Computed values

formula & symmetry & system & functional & energy relative to the unstrained cell [meV/atom] & mean in-plane stress, positive in tension [GPa] \\
\hline
Cs2LiIrC6N6 & No. 225 & +2.4% biaxial strain in the (001) plane & MACE-MPA-0 (machine-learned potential) & 4.248 & 1.210 \\